First-principles data

compound & symmetry & functional & electron band mass [mₑ] \\
\hline
MoLaMgRbO6 & F-43m & revTPSS & 1.01 \\